- monoclinic HfO2 [P21/c], N on O's site next to interstitial H, charge +1, spin 1/2, on the O site with 3 Hf at a mean 2.08 Å, about C1 symmetry, nucleus: O with 3 Hf at 2.05 to 2.14 Å, 2.7 Å from the atom with the most spin: HSE06 hybrid DFT (remark: this charge is never the stable one) isotropic ¹⁷O hyperfine coupling a -6.96 MHz, axial ¹⁷O hyperfine coupling b (A∥ = a + 2b) -5.74 MHz, quadrupole coupling eQVzz/h of ¹⁷O 1.59 MHz, field-gradient asymmetry η 0.51, net spin on the atom (in its Voronoi cell) 0.032 electrons, net s spin on the atom (in its PAW sphere) 0.001 electrons
- quartz (silica) [P3₂21], sodium interstitial defect (Naᵢ), charge 0, spin 1/2, about C1 symmetry, nucleus: O with 2 Si at 1.60 to 1.61 Å, 3.75 Å from the atom with the most spin: PBEsol on HSE06 geometries (remark: this charge is never the stable one) isotropic ¹⁷O hyperfine coupling a -14.0 MHz, axial ¹⁷O hyperfine coupling b (A∥ = a + 2b) -0.81 MHz, quadrupole coupling eQVzz/h of ¹⁷O -5.19 MHz, net spin on the atom (in its Voronoi cell) 0.027 electrons
- α-alumina, substitutional silicon impurity at the aluminum site (SiAl), charge 0, spin 1/2, about C3 symmetry, nucleus: O with 3 Al at 1.80 to 1.92 Å, 2.32 Å from the atom with the most spin, mean of 3 alike: r²SCAN on HSE06 geometries (remark: this charge is never the stable one; in a test radical the isotropic part was over 25% off the all-electron value) isotropic ¹⁷O hyperfine coupling a -108 MHz, axial ¹⁷O hyperfine coupling b (A∥ = a + 2b) -12.2 MHz
- wurtzite ZnO [P63mc], N on O's site next to a vacancy of Zn, charge 0, spin 1/2, about C1 symmetry, nucleus: O with 4 Zn at 1.96 to 2.02 Å, 3.0 Å from the atom with the most spin: DD-PBE0 on HSE06 geometries (remark: this charge is never the stable one) isotropic ¹⁷O hyperfine coupling a -13.3 MHz, axial ¹⁷O hyperfine coupling b (A∥ = a + 2b) -3.14 MHz, quadrupole coupling eQVzz/h of ¹⁷O -0.41 MHz, net spin on the atom (in its Voronoi cell) 0.018 electrons